First-principles data

r2SCAN run on Ca₃Pd₉B₂As in P3̄m1, #164 finished: CIE L* = 78, a* = -4, b* = 6, C* = 7
r2SCAN run on HfNb₈ in C2/m, #12 finished: CIE L* = 78, a* = 3, b* = -1, C* = 3
r2SCAN run on Cu₆GaO₈ in Fm3̄m, #225 finished: CIE L* = 52, a* = -3, b* = -11, C* = 12
r2SCAN run on Mg₄Pt₅Al in P4/mmm, #123 finished: CIE L* = 81, a* = 3, b* = 1, C* = 3
r2SCAN run on Ca₂ScNi₇P₃ in I4̄m2, #119 finished: CIE L* = 76, a* = 1, b* = 2, C* = 2
r²SCAN+rVV10 run on Cs₂BH₄ in P2₁/m, #11 finished: CIE L* = 30, a* = 21, b* = 36, C* = 42
r2SCAN run on YbP in Fm-3m finished: CIE L* = 60, a* = 2, b* = 1, C* = 2
r2SCAN run on Sc₃PtZn₃Si₂ in P6̄2m, #189 finished: CIE L* = 75, a* = 4, b* = -1, C* = 4
r2SCAN run on Li2CuSn2 in I41/amd finished: CIE L* = 65, a* = 0.00, b* = -14, C* = 14
r2SCAN run on Zr₃IrPd₂ in Cmmm, #65 finished: CIE L* = 76, a* = 5, b* = 11, C* = 12
r2SCAN run on Sc₃RuRh₂Si₃ in Amm2, #38 finished: CIE L* = 73, a* = 4, b* = -2, C* = 4
r2SCAN run on Mg₆IrZn₅ in P2/m, #10 finished: CIE L* = 90, a* = 1, b* = 2, C* = 2